Calculated properties

amorphous In-Ga oxide (In:Ga = 1:5), Ga atom (bonded to 5 O at 1.88 to 2.06 Å), defect-free, quenched sample 5 by LAK on r2SCAN geometries (remark: such values missed their lab check; a learned potential made the glass) -> ⁷¹Ga QCC (C_Q) 18.7 MHz
TiAlN2 (I41/amd), S trapped at a vacancy of Al, S next to 2 N, one Ti atom moved from its own site to a site of Al, including the vacancy's formation, S taken from H2S with release of H2, removed Al referred to the pure element by RPBE on rescaled r2SCAN geometries (remark: not checked against measurements) -> heat of solution without zero-point correction 5.88 eV, energy of dissolution (r2SCAN ZPVE included) 5.82 eV
alpha-alumina (R-3c, no. 167), complex formed by Mg incorporated on the Al sublattice and Zn incorporated on the Al sublattice, charge -1, spin 1/2, about C1 symmetry, nucleus: O with 3 Al at 1.83 to 1.94 Å and 1 Zn at 1.92 Å, 3.92 Å from the atom with the most spin by HSE06 (remark: HSE06, which gave the structure, may spread the hole too far) -> l = 1 component of the spin population in the atom's PAW sphere 0.057 electrons
hydroxylated α-cristobalite SiO2(101) with 4.9 single silanols per nm², reaction Hf-O-H* + ZrCl4 → Hf-O-ZrCl3* + HCl (next cycle's ligand exchange; following O-H* + HfCl4 → O-HfCl3* + HCl and then O-HfCl3* + H2O → O-HfCl2(OH)* + HCl and then O-HfCl2(OH)* + H2O → O-HfCl(OH)2* + HCl and then O-HfCl(OH)2* + H2O → O-Hf(OH)3* + HCl; the grafted Hf is bonded to one O and one OH of the surface), 1.63 nm² cell by RPBE//r2SCAN+rVV10 (remark: not checked against measurements) -> adsorption energy before reaction (negative if bound) -0.62 eV
hydroxylated monoclinic ZrO2(-111), with 4.5 bridging OH per nm², C atom (in C10H31N5Ta; bonded to 3 H and N; one of 10 alike) of reacted Ta(NMe2)5 (turned into C10H31N5Ta (with H from the slab, on O)), coverage 0.75 per nm² by PBEsol ΔSCF on r2SCAN+rVV10 geometries (remark: its lab check passed, but had no case like this; other products may be lower) -> C 1s binding energy (referenced to the vacuum level of the adsorbate-free surface, calibrated to one measured line) 290.35 eV
amorphous Ga-Zn oxide (Ga:Zn = 1:2), Zn atom (neighbours O at 1.93, 1.95, 1.97 and 2.06 Å; nearest metal Zn at 2.98 Å; 2.24 Å from the defect) at an O vacancy (charge +2; the missing O was bonded to 1 Ga and 3 Zn; nearest metals Ga at 1.8 Å, Zn at 2.2 Å, Zn at 2.3 Å, Zn at 2.3 Å and Zn at 3.1 Å) by r²SCAN (remark: not checked against measurements; a learned potential made the glass; without the cell's charged background, about 0.2 eV higher per unit of positive charge; with the core hole its sign may differ) -> Zn 1s binding energy shift in the initial-state approximation, relative to the Zn mean in the pristine film 0.53 eV, ΔE_B(Zn 1s, initial state) with respect to the same site in the defect-free cell 0.89 eV
an O vacancy near the interface of amorphous Hf0.5Zr0.5O2 on amorphous SiO2, 0.3 Å into the amorphous Hf0.5Zr0.5O2 from interface 1 by r²SCAN (remark: one site in one model; a metastable level in HSE06; a lower structure may be missing; the same calculation in HSE06 missed its lab check) -> thermodynamic charge-state transition energy (+2/+1) measured from the valence band top of amorphous Hf0.5Zr0.5O2 3.22 eV
CH2CH(O)CCH on Rh(100) by rev-vdW-DF2 -> Bader net charge Q_ads -0.85 e, work function shift on adsorption at 1 adsorbate per 1.16 nm² -0.46 eV, largest harmonic frequency of the adsorbed species 2986 1/cm
reaction Cu(P(CH3)3)(acac)* → Cu(P(CH3)3)* + acac* on Al-terminated θ-CuAl2(001) precovered with 21.9 Cu per nm², 1.83 nm² cell, acac: acetylacetonate by rev-vdW-DF2 (remark: this method missed its lab check on clean surfaces' barriers; the saddle has no imaginary mode on a rigid slab; the surface itself rearranges; counts from the reactant's rearranged layer; the layer is metastable; the clean surface's value is doubtful) -> transition-state energy relative to that on the clean surface, both referenced to the gas phase 1.11 eV
4H-silicon carbide (P63mc, no. 186), complex formed by S incorporated on the C sublattice and a vacancy on the C sublattice, 4H polytype, charge +1, spin 1/2, on the hexagonal site of C and the quasi-cubic site of C, about Cs symmetry, nucleus: Si with 4 C at 1.88 to 1.91 Å, 3.1 Å from the atom with the most spin, mean of 2 alike by HSE06 (remark: the isotropic part lacks core polarization) -> Fermi-contact hyperfine coupling a for silicon-29 -9.45 MHz, ²⁹Si dipolar hyperfine coupling T (A∥ = a_iso + 2T) -0.90 MHz
gas-phase ligand exchange between SiH2(CH3)(N(CH3)2) and Al(CH3)3 to give SiH(CH3)2(N(CH3)2) and AlH(CH3)2 by PBE0-D3(BJ)//ωB97X-D3(BJ) (remark: not checked against measurements) -> molar reaction enthalpy Δ_rH at T = 298 K -3.4 kJ/mol
reaction Ru(PhEt)(chd)* → Ru(cyclo[C(CH2CH2)CHCHCHCHCH])(chd)* + H* on Ru(10-15) precovered with 5.9 CO per nm², 1.69 nm² cell, PhEt: ethylbenzene, chd: 1,3-cyclohexadiene by RPBE//rev-vdW-DF2 (remark: a bond is so stretched that an adsorbate may be little more than its pieces; an adsorbate's ring lies on the surface, and has nearly left its metal; the reactant is unbound in this method, so this means little) -> activation energy (E_a) relative to the adsorbed reactant state 1.08 eV
SiH2I2(ads) → SiHI2(ads) + H(ads) on Mo3Si(110) (Si termination, F precoverage 14.8 nm⁻²), 1.35 nm² cell by optB88-vdW//rev-vdW-DF2 (remark: not checked against measurements; the surface itself rearranges; the layer rearranges into a lower form than its reference; an adsorbed state may be short-lived; it may split as it lands; the layer rearranges into a higher form than its reference, and a lower one may exist; the layer has a lower arrangement that the search missed; may include a further rebuilding of the surface) -> reaction energy for separately adsorbed reactants and products 0.04 eV
amorphous In-Zn oxide (In:Zn = 1:1), In atom (bonded to 4 O and 1 H; to 5 O without the defect; 1.92 Å from the defect) at an O vacancy with one H 3.6 Å away (charge -1; as H on metal; the missing O was bonded to 1 In and 3 Zn; the metals nearest to the vacant site are In at 2.0 Å, Zn at 2.1 Å, In at 2.4 Å, In at 2.6 Å and Zn at 3.1 Å) by LAK on r2SCAN geometries (remark: such values missed their lab check, which had only other elements; a learned potential made the glass; it may ionize in a larger cell; metals trap two of the electrons, and in HSE06 such forms are almost never as stable as charge +1) -> C_Q (e²qQ/h) of ¹¹⁵In 144 MHz
boundary diffusion of P along the commensurate (coincidence) Ir(111)/3C-SiC(111) interface, Si termination, matched at 4:3 surface cells, rotated by 30°, SiC strained by 1.9% and 1.9% by PBEsol (remark: the same calculation in r2SCAN missed its lab check; an idealized interface) -> diffusion activation energy along [-101], including any defect formation 3.06 eV, diffusion activation energy along [1-21], including any defect formation 3.06 eV, minimum activation energy over directions, referenced to bulk diffusion 0.48 eV, effective boundary activation energy with segregation, Q_gb + E_seg, minus the bulk activation energy (lowest-Q direction) -0.67 eV
aluminum nitride (P63mc, no. 186), Al primary knock-on atom (PKA), wurtzite structure, bonded to 4 N, 192-atom cell at 0 K, kicked along [-0.73 1 -0.27 -0.28], 43° from pointing at a bonded neighbour, on a line that passes 1.0 Å from the N atom 3.5 Å ahead, one trajectory after a recoil of 88.7 eV by RPBE on r2SCAN geometries (remark: not checked against measurements) -> total formation energy of the relaxed residual defects 7.40 eV
thermal-mode ALD of CoSi2, step 1 CoH(PF3)4, step 2 SiCl4, step 3 H2, on the Si-terminated CoSi2(111) growth surface, doses: 10 Pa for 2 s then 100 Pa for 10 s then 100 Pa for 10 s, with 5 s purges by a mean-field microkinetic model on rev-vdW-DF2 (worse than guessing on published processes) (remark: this model missed its lab check; growth from the precursor alone may be false; no growth of CoSi2; that may be false, as this functional puts deposition too far uphill) -> net growth per cycle (GPC) of Co at 100 °C 0.00 atoms/nm², net growth per cycle (GPC) of Si at 100 °C 0.00 atoms/nm², net growth per cycle (GPC) of Co at 200 °C 0.00 atoms/nm², net growth per cycle (GPC) of Si at 200 °C 0.00 atoms/nm², net growth per cycle (GPC) of Co at 300 °C 0.023 atoms/nm², net growth per cycle (GPC) of Si at 300 °C 0.022 atoms/nm²
clean (0001) surface of β-Si3N4, C atom (bonded to 3 H and Si; one of 3 alike) of intact adsorbed SiHMe3, coverage 0.67 per nm² by HSE06 ΔSCF on r2SCAN+rVV10 geometries (remark: not checked against measurements; the surface is metastable, as it has a lower form; at best metastable, as a reacted form is lower) -> core-level C 1s binding-energy shift (relative to C bonded to 3 H and Si in gaseous SiHMe3) 0.20 eV
bare (10-10) surface of wurtzite ZnO, etch step Cl2(g) → Cl (on 1 O and 1 Zn) + Cl (on 2 Zn), with the surface's Zn-O formed, and Zn-O parted (Cl2 breaking its Cl-Cl bond), 1.34 nm² cell by r2SCAN+rVV10 (remark: not checked against measurements) -> reactant adsorption energy (negative if bound) -0.86 eV, product energy relative to the separated reactants -1.42 eV
gaseous Rh(C2H5)Cl3I by PW6B95-D3(BJ)//ωB97X-D3(BJ) (remark: a species has a lower, rearranged form) -> singlet–triplet energy difference (singlet minus triplet) 23.0 kJ/mol
surface reaction SiCl4* → SiCl3* + Cl* on CoSi (100), Co/Si-terminated, carrying 1.9 EtCp per nm² beforehand, 1.56 nm² cell by optB88-vdW//rev-vdW-DF2 (remark: the same calculation in rev-vdW-DF2 missed its lab check on clean surfaces' barriers; DFT didn't follow the whole path) -> activation energy (E_a) relative to the adsorbed reactant state 0.45 eV
amorphous In-Ga-Zn-O (In:Ga:Zn = 3:1:2), O atom (of a hydroxyl; neighbours Zn at 2.14 Å (which has 4 O), In at 2.22 Å (6 O), Zn at 2.23 Å (5 O); H at 0.965 Å; 0.97 Å from the defect) at interstitial H (charge -1; as a hydroxyl; nearest metals Ga at 2.6 Å, In at 2.7 Å, In at 2.7 Å, Zn at 2.8 Å and Zn at 2.8 Å) by LAK ΔSCF on r2SCAN geometries (remark: a learned potential made the glass; metals trap two of the electrons, and in HSE06 such forms are almost never as stable as charge +1; includes a lasting rearrangement of the glass; without the cell's charged background, about 0.2 eV higher per unit of positive charge) -> XPS chemical shift ΔE_b of the O 1s level relative to its mean in the defect-free film 1.31 eV
tungsten (Im-3m, no. 229), random distribution of Sn on the W sublattice, 3.0 per 100 lattice sites by r2SCAN on PBEsol geometries -> DOS at E_F 0.37 states/(eV atom)
hydroxylated rutile SnO2(110) with 4.7 terminal OH and 4.7 bridging OH per nm², reaction OH* + H2S → SH* + H2O (surface group's replacement), 1.29 nm² cell by transition-state theory on r2SCAN+rVV10 (remark: not checked against measurements; sensitive to the slab's thickness) -> log10 k_ads→TS (k in s⁻¹) at 300 °C 1.4, log10 k_ads→TS (k in s⁻¹) at 400 °C 2.9
volume diffusion of titanium in iridium by PBEsol (remark: the same calculation in r2SCAN missed its lab check) -> substitutional Ti energy relative to the most stable Ti site there 0.00 eV, relative energy of the substitutional Ti–vacancy pair on Ir sites, referenced to the most stable Ti state there 1.83 eV
a-InGaO (In:Ga = 2:1), O atom (bonded to 3 In and 1 Ga; 3.05 Å from the defect) at an O vacancy (charge 0; the missing O was bonded to 2 In and 2 Ga; nearest metals Ga at 1.6 Å, In at 2.1 Å, Ga at 2.2 Å, In at 2.4 Å and Ga at 3.4 Å) by r²SCAN (remark: such values missed their lab check; a learned potential made the glass; the structure isn't a minimum in HSE06; the sign means little, as η is near 1) -> ¹⁷O quadrupolar coupling constant C_Q -2.84 MHz, quadrupolar asymmetry parameter η_Q 0.93
reaction NiCp2* → Ni(cyclo[CCHCHCHCH])(Cp)* + H* on Ni/Si-terminated NiSi(111) precovered with 7.8 Ni per nm², 1.54 nm² cell by harmonic transition-state theory on RPBE//rev-vdW-DF2 (remark: an adsorbate's ring lies on the surface, and has nearly left its metal; the barrier may be far too high, as the path may not begin at the reactant's lowest pose; may be too fast, as any rise to the separated fragments isn't counted) -> log10 of the rate constant of the forward reaction in s⁻¹ at 200 °C 4.8, log10 of the rate constant of the forward reaction in s⁻¹ at 300 °C 6.4, log10 of the rate constant of the forward reaction in s⁻¹ at 400 °C 7.5
zinc blende AlN with Mg on 8.33% of the cation sites and V on 4.17% of the cation sites, stress-free, one quasi-random Al42Mg4V2N48 cell by r²SCAN (remark: not checked against measurements) -> a-axis lattice parameter 4.402 Å
indium gallium zinc oxide (R3m, no. 160), Ta incorporated on the Zn sublattice, ordered model, charge +3, no free-carrier scattering, averaged over directions by HSE06 (partly with r2SCAN force constants) + T-matrix and Boltzmann transport (remark: the same calculation in r2SCAN missed its lab check on dopants that give free carriers; the defect's scattering is probably a little low; the real, disordered material conducts heat much less well) -> n_defect for a 50% reduction in κ_L at 300 K 3.1e+20 per cm³
β-gallium oxide, Au incorporated on the Ga sublattice, on the Ga site with 6 O neighbours at a mean 2.00 Å, net spin 0 μB at charge +2 and 1 μB at charge +1 by HSE06 + one-dimensional multiphonon theory (remark: the host also self-traps holes; the repulsion is overstated; such values missed their lab check badly, and real capture can be far faster) -> hole trapping cross-section at 300 K, direct multiphonon mechanism, trap charge +1 before capture 3.6e-20 cm², hole trapping cross-section at 150 K, direct multiphonon mechanism, trap charge +1 before capture 1.3e-21 cm², hole trapping cross-section at 450 K, direct multiphonon mechanism, trap charge +1 before capture 1.6e-19 cm², direct multiphonon rate coefficient for hole capture at T = 300 K into the defect with initial charge q = +1 2.2e-13 cm³/s, thermal activation energy of σ_p near 300 K, hole capture by the defect in charge state +1 0.10 eV
H-terminated Si0.5Ge0.5(100)-(2×1) with one H per dimer atom, etch step (*Ge)2(*SiH)Ge• + C2F6(g) → (*Ge)2(*SiH)GeF + CF3(CF2)(g) (the dangling bond taking F from C2F6), 1.22 nm² cell by RPBE//r2SCAN+rVV10 (remark: not checked against measurements; one random arrangement of the alloy) -> reactant adsorption energy (negative if bound) 0.13 eV, overall reaction energy (isolated reactants to isolated products) 0.40 eV, reaction energy before product desorption (relative to isolated reactants) 0.54 eV, energy required to desorb the volatile reaction product -0.14 eV
hydroxylated monoclinic HfO2(-111), with 2.3 terminal OH and 2.3 bridging OH per nm², F atom (bonded to Ti, and to Hf of the surface; one of 2 alike) of intact adsorbed TiF4, coverage 0.76 per nm² by PBEsol ΔSCF on r2SCAN+rVV10 geometries (remark: not checked against measurements) -> F 1s XPS chemical shift referenced to the F atom bonded to Ti in the free TiF4 molecule -2.42 eV